{"compound": "a-SiO₂ with a surface OH coverage of 4.1 per nm²", "system": "reaction Ru(tmm)(CO)3 → Ru(tmm)(CO)2* + CO (Ru(tmm)(CO)3 = tricarbonyl(trimethylenemethane)ruthenium) at a full inhibitor layer of HCOOH (bound by HCOOH + OH* → CHO2* + H2O; 4.1 per nm²), less one molecule per cell,, surface cell area 1.45 nm²", "method": "ωB97M-V//r2SCAN+rVV10", "remark": "not checked against measurements; one patch of a glass that a learned potential made; the slab has a lower form", "energy of the transition state with respect to the separated reactants [eV]": 1.09, "surface reaction barrier starting from the adsorbed state [eV]": 1.73, "inhibitor-induced shift in transition-state energy (inhibited minus uninhibited surface, each at its best site) [eV]": 0.25, "energy change of reaction from isolated reactants to adsorbed products [eV]": 0.77, "overall energy change of reaction from isolated reactants to isolated products [eV]": 0.96}